r2SCAN meta-GGA predicts that an In substitutional on Sn in tin tungsten oxide SnWO5 in C2, No. 5 (site fraction 1/4) has a substitution energy of 1.84 eV.